DFT results

Al (space group Fm-3m), cleavage along a (111) plane decorated with H interstitials, hydrogen sheet concentration 1.61/nm², equivalent to 1 in every 9 primitive planar cells, neutral supercell, split at an interlayer distance of 2.30 Å by PBEsol on rescaled r2SCAN geometries => change in relaxed work of separation per H atom (bulk-to-surface segregation energy, negative if embrittling) -0.48 eV, relative shift of the relaxed separation work from the pure-crystal value -6.4 %
InP (space group F-43m), cleavage along a (110) plane decorated with H interstitials, hydrogen sheet of 8.11 atoms per nm², i.e. 2 per primitive 1×1 cell, uncharged cell, split between atomic planes separated by 2.09 Å, each half ending in indium and phosphorus by HSE06 on r2SCAN geometries (remark: not checked against measurements; the guests' form in the crystal is probably only metastable) => change in relaxed work of separation per H atom (bulk-to-surface segregation energy, negative if embrittling) -0.73 eV, relative shift of the relaxed separation work from the pure-crystal value -69.4 %, ideal work of separation to form two relaxed surfaces 0.417 J/m²
AlN (space group P63mc), cleavage along a (10-10) plane decorated with H interstitials, wurtzite-type, 2 H per planar primitive cell (12.95 at./nm²), electrically neutral cell, fracture through the 1.79 Å gap between atomic planes, Al and N in the outermost layer of each face by PBEsol on rescaled r2SCAN geometries (remark: not checked against measurements; may depend on the slab's thickness; the guests' form in the crystal is probably only metastable) => change in relaxed work of separation per H atom (bulk-to-surface segregation energy, negative if embrittling) -2.01 eV, relative shift of the relaxed separation work from the pure-crystal value -88.6 %, ideal work of separation to form two relaxed surfaces 0.533 J/m²
Cu (space group Fm-3m), cleavage along a (111) plane decorated with H interstitials, Γ_H = 36.17 nm⁻² (2 per primitive 2D cell), cell charge q = 0, cleaved between atomic planes spaced by 2.06 Å by PBEsol on rescaled r2SCAN geometries (remark: the guests by themselves already part the crystal) => change in relaxed work of separation per H atom (bulk-to-surface segregation energy, negative if embrittling) -0.55 eV, relative shift of the relaxed separation work from the pure-crystal value -97.9 %